First-principles data

Within DFT-PBEsol, Sr incorporated on the Ba sublattice (SrBa) in BaTiBi3 (P6_3/mmc) (on 1 of 6 sublattice sites) is found to have a substitutional energy of 0.49 eV.